DFT results

r²SCAN predicts that HfSiGe2O8 (space group C2/m) has a formation energy of -2.56 eV per atom.
LDA gives Ga2Mn2Se5 (space group No. 164) (remark: not the ground state) a formation energy of -0.35 eV per atom.
rev-vdW-DF2 predicts that Sc4Se3Te3 (space group R-3m) has a formation energy of -1.43 eV per atom.
r²SCAN predicts that tin dioxide (space group No. 61) has a formation energy of -1.84 eV per atom. As measured, SnO2 (tetragonal, P42/mnm) has a formation enthalpy of -2.006 eV/atom (298 K).
r²SCAN gives In8AuAg3 (space group No. 72) a formation energy of -0.08 eV per atom.
r2SCAN+rVV10 predicts that Sn4MoS10 (space group No. 164) (remark: doubtful: it includes the strain energy of another functional's geometry) has a formation energy of -0.56 eV per atom.
PET-MAD-S 1.6 (machine-learned potential) gives ordered Sn0.5Si0.5C7 (space group No. 160) a formation energy of 0.63 eV per atom.
HSE06 predicts that NbTiZrSb (space group No. 139) has a formation energy of -0.42 eV per atom.